cubic La2MgSr (Fm-3m); DFT-r2SCAN (remark: doubtful); room-temperature resistivity: 149.9 micro-ohm cm